Computed values

## rhombohedral InGa2AlO6 (R3)
DFT-LDA results
total (electronic + ionic) dielectric constant: 13.1